Simulation summary

sulphuryl fluoride (P41212) by r2SCAN+rVV10 → shear modulus 5 GPa, Young's modulus 13 GPa
magnesium niobate(110) slab (P21/c) by r²SCAN → surface energy 0.86 J/m²
Cd4BeTe5 (R3m) by G0W0 from r2SCAN (with r2SCAN's spin-orbit coupling added) → theoretical least direct gap by G0W0 with spin-orbit coupling 1.68 eV, theoretical excess of the least direct gap over the band gap by G0W0 with spin-orbit coupling 0.00 eV
Sc2SiAs (Cmcm) by r²SCAN → elongation of the equilibrium shape 1.06, flatness of the equilibrium shape 1.13, share of the equilibrium shape on its main form of face 67 %, mean surface energy of the equilibrium shape 0.90 J/m², formation energy of a 5 nm particle -1.043 eV per atom, sphericity of the equilibrium shape 0.83
Ni3S8 (R-3), (01-12) surface by r2SCAN+rVV10 → surface energy 0.77 J/m²
ErAlO3 (Pnma) by HSE06 (remark: 4f levels left out) → theoretical band gap 7.76 eV
GaSiO3 (I41/a) by r2SCAN+rVV10 → density 3.21 g/cm³, energy above competing phases 145 meV/atom, cohesive energy 5.69 eV/atom
Ti2ZnAl3 (Cmmm), (100) surface by r²SCAN → work function 4.21 eV